At the HSE12s level, Ta5W intermetallic (C2/m) shows a computed band gap E_g of 0.0 eV.